We ran PBEsol on ordered Zr0.5Ti0.5O2 (space group No. 13) (-1% (010) biaxial strain) and found that its harmonic mean of the directional hole effective masses is 1.552 m_0, its E_strain is 2.770 meV/atom and its average in-plane normal stress (+ tensile, − compressive) is -4.270 GPa.
We ran r2SCAN+D3(BJ) on C4H6N4O3S2 (space group No. 2) (P = 2 GPa) (remark: doubtful: the cell isn't fully relaxed) and found that its harmonic mean of the directional hole effective masses is 4.910 m_0.
When pseudowollastonite-type SrSiO3 (+2.4% uniaxial deformation along [010], cell otherwise fixed) is calculated with PBEsol (remark: doubtful), the harmonic mean of the directional hole effective masses is 4.275 m_0.
When Cs3NbSe2Te2 (space group No. 42) is calculated with r2SCAN+rVV10+SOC, the harmonic mean of the directional hole effective masses is 1.496 m_0.
When C8H24N6NiO4 (space group No. 2) is calculated with rVV10 (remark: doubtful), the harmonic mean of the directional hole effective masses is 3.685 m_0.
When TlAgCdS2 (thallium silver cadmium sulfide) (space group No. 13) is calculated with LDA, the harmonic mean of the directional hole effective masses is 0.863 m_0.
We ran rVV10 on C2H6Cl5TaTe (space group No. 36) (P = 1 GPa) and found that its harmonic mean of the directional hole effective masses is 1.368 m_0.
We ran PBEsol on Ti3SnO8 (titanium tin oxide) (space group No. 3) (-0.75% [100] uniaxial strain) and found that its harmonic mean of the directional hole effective masses is 1.479 m_0, its E_strain is 0.368 meV/atom and its uniaxial stress σ (positive in tension) is -1.327 GPa.
When Mg2SrUO6 (space group R-3) is calculated with r2SCAN (remark: doubtful), the harmonic mean of the directional hole effective masses is 3.003 m_0.
We ran vdW-DF3-opt1 on CsZnCoH6 (cesium zinc cobalt hydride) (space group No. 149) (P = 3 GPa) and found that its harmonic mean of the directional hole effective masses is 1.847 m_0.
We ran r2SCAN on AuCuBrI (space group No. 156) and found that its harmonic mean of the directional hole effective masses is 0.433 m_0.
We ran r2SCAN on CsBrF2 (space group No. 194) (remark: doubtful) and found that its harmonic mean of the directional hole effective masses is 3.532 m_0.
We ran r2SCAN+rVV10 on Pb3CdS2Se2 (space group No. 160) ((11-20) plane strained biaxially by -2.25%, remaining dimensions unchanged) and found that its harmonic mean of the directional hole effective masses is 0.289 m_0.
When MgIn2SiO6 (space group No. 148) is calculated with optB88-vdW, the harmonic mean of the directional hole effective masses is 2.055 m_0.
We ran LDA on CaIn2PbCl6 (calcium indium lead chloride) (space group No. 146) and found that its harmonic mean of the directional hole effective masses is 2.854 m_0.
When AgAlS2 (silver aluminum sulfide) (space group No. 33) (+1.5% [001] uniaxial strain) is calculated with r2SCAN+SOC (remark: doubtful), the harmonic mean of the directional hole effective masses is 1.100 m_0.
We ran r2SCAN on Rb2O8IBr (space group I-4m2) (remark: doubtful) and found that its harmonic mean of the directional hole effective masses is 3.830 m_0.
When TiSiO4 (space group No. 119) is calculated with MS0, the harmonic mean of the directional hole effective masses is 3.835 m_0.
When NaBiS2 (sodium bismuth sulfide) (space group No. 160) is calculated with WC, the harmonic mean of the directional hole effective masses is 0.879 m_0.
We ran r2SCAN on ordered CsMg0.5Cd0.5Sb0.75P0.25 (space group No. 42) (P = 1.5 GPa) and found that its harmonic mean of the directional hole effective masses is 0.444 m_0.
When Zn3P2O8 (space group No. 2) (-2.25% [010] uniaxial strain) is calculated with N12, the harmonic mean of the directional hole effective masses is 2.127 m_0.
When Pd3Nb2S8 (space group P-3m1) is calculated with HSE06+D3(BJ) (remark: doubtful), the harmonic mean of the directional hole effective masses is 1.726 m_0.
When CaPbTe2 (calcium lead telluride) (space group No. 123) is calculated with PBEsol, the harmonic mean of the directional hole effective masses is 0.120 m_0, the G_VRH is 24.07 GPa, the isotropic Young's modulus in the Voigt–Reuss–Hill (VRH) scheme is 60.78 GPa, the elastic stiffness constant C11 is 76.63 GPa and the elastic stiffness constant C12 is 43.93 GPa.
When ordered Cd0.4Mg0.6S0.6Se0.4 (space group No. 44) ((010) plane strained biaxially by +1.6%, remaining dimensions unchanged) is calculated with PBEsol, the harmonic mean of the directional hole effective masses is 0.470 m_0, the E_strain is 4.371 meV/atom and the average in-plane normal stress (+ tensile, − compressive) is 1.864 GPa.
We ran r2SCAN on Sc4AlSiNO8 (space group P21/c) and found that its harmonic mean of the directional hole effective masses is 3.709 m_0, its G_VRH is 73.19 GPa, its isotropic Young's modulus in the Voigt–Reuss–Hill (VRH) scheme is 191.2 GPa, its Poisson's ratio from the Hill-averaged bulk and shear moduli is 0.306 and its longitudinal wave velocity of the polycrystalline aggregate is 8.490 km/s.
We ran r2SCAN+D3(BJ) on C8H5IN2O6 (space group P-1) (remark: doubtful) and found that its harmonic mean of the directional hole effective masses is 5.560 m_0.
When Ga2Se2Te (space group No. 109) (+1.5% (001) biaxial strain) is calculated with SOGGA, the harmonic mean of the directional hole effective masses is 0.381 m_0, the E_strain is 2.033 meV/atom and the average in-plane normal stress (+ tensile, − compressive) is 0.869 GPa.
We ran mTASK on RuN3O3I (space group No. 186) (keeping the RuN3O3Br lattice) (remark: doubtful) and found that its harmonic mean of the directional hole effective masses is 3.312 m_0.
When Pb4Sn2SeTe5 (space group P3m1) is calculated with PBEsol (remark: doubtful: the gap is so narrow that the bands may be inverted), the harmonic mean of the directional hole effective masses is 0.073 m_0.
We ran MGGAC on ordered TlCuS0.5Te0.5 (space group No. 38) (remark: doubtful) and found that its harmonic mean of the directional hole effective masses is 0.391 m_0.
We ran r2SCAN on PbHg4S5 (lead mercury sulfide) (space group No. 119) and found that its harmonic mean of the directional hole effective masses is 0.215 m_0.
When Sn3P4 (tin phosphide) (space group No. 215) is calculated with vdW-DF3-opt2, the harmonic mean of the directional hole effective masses is 0.396 m_0.